First-principles data

Crystal  Space group  System  Theory  Remark  Energy relative to the R3m ordering [meV/atom]
tetragonal B2NP  P-4m2  67% unlike-species pairs, Pm ordering  GFN1-xTB (tight binding)  -  -57.34
orthorhombic ordered ZnS0.5Se0.5  Ima2  -  Stillinger-Weber (force field)  -  -0.714
Cs2ZnSeSO6  R-3m  R-3m order with 100% unlike pairs  DFT (PBEsol)  -  1.651
rhombohedral Zn3Mg4O7  R-3m  14% unlike-species pairs, R-3m ordering  MACE-MPA-0 (machine-learned potential)  -  0.433
orthorhombic ordered In0.5Ga0.5N  Ima2  -  vdW-DF-C09  doubtful: it includes the strain energy of another functional's geometry  -13.45
orthorhombic Al2NP  Ima2  -  HSE06 hybrid DFT  doubtful: it includes the strain energy of another functional's geometry  -30.72
orthorhombic GaB3SbAs3  Ima2  -  DFT (PBEsol)  -  11.31
Ga2PSb  F-43m  -  PET-MAD-S 1.6 (machine-learned potential)  -  0.710
monoclinic SbAs  P21/m  -  HSE06 hybrid DFT  doubtful: it includes the strain energy of another functional's geometry  94.74
rhombohedral Sc4Y3N7  R-3m  29% unlike-species pairs, R-3m ordering  DFT (PBEsol)  -  -0.136
orthorhombic Al2CO  Ima2  -  PBE+D4  doubtful: it includes the strain energy of another functional's geometry  -68.60
rhombohedral In3Sc4N7  R-3m  29% unlike-species pairs, R-3m ordering  WC  -  0.656
orthorhombic ordered CdSe0.5Te0.5  Ima2  -  r2SCAN meta-GGA  -  -2.343
tetragonal GaLiSe2  P-4m2  67% unlike-species pairs, Pm ordering  HSE06 hybrid DFT  doubtful: it includes the strain energy of another functional's geometry  -95.10
CuAu-ordered GaAlN2  P-4m2  -  MACE-MPA-0 (machine-learned potential)  -  -0.727
InGaSb2  F-43m  -  DFT (PBEsol)  -  0.079
rhombohedral CdCs2SeSO6  R-3m  100% unlike-species pairs, R-3m ordering  r2SCAN meta-GGA  -  2.091
tetragonal ordered Cd0.5Hg0.5S  P-4m2  -  AM05  -  1.511
cubic ordered In0.5Al0.5P  F-43m  -  B3LYP  doubtful: it includes the strain energy of another functional's geometry  -0.148
Sr2SeSO2  Cc  -  SevenNet-0 (machine-learned potential)  doubtful: the cells may differ in a second way, such as a distortion that only some of them made, so their differences needn't come from the stated change  -4.906
In2PAs  Ima2  -  DFT (PBEsol)  -  -0.626
cubic AlGaLi2Ge2  F-43m  -  PBE+D3  doubtful: it includes the strain energy of another functional's geometry  -0.043
monoclinic Bi3Sb5  Cm  58% unlike-species pairs, Cm ordering  PBE0  doubtful: it includes the strain energy of another functional's geometry  -1.377
monoclinic TiSiC2  Cm  50% unlike-species pairs, Pm ordering  rVV10  doubtful: it includes the strain energy of another functional's geometry  -0.027
CuAu-I Ga0.5Al0.5As  -  -  DFT (PBEsol)  doubtful: it includes the strain energy of another functional's geometry  1.110
cubic ordered AlP0.5As0.5  F-43m  -  HSE06 hybrid DFT  doubtful: it includes the strain energy of another functional's geometry  -0.003
monoclinic MgCaOS  Cm  -  r2SCAN meta-GGA  doubtful: it includes the strain energy of another functional's geometry  -37.97
orthorhombic SnCs4TeS3  Imm2  33% unlike-species pairs, Cm ordering  HSEsol  doubtful: it includes the strain energy of another functional's geometry  -3.969
orthorhombic Al3GaAs3Sb  Imm2  -  GFN1-xTB (tight binding)  -  -7.934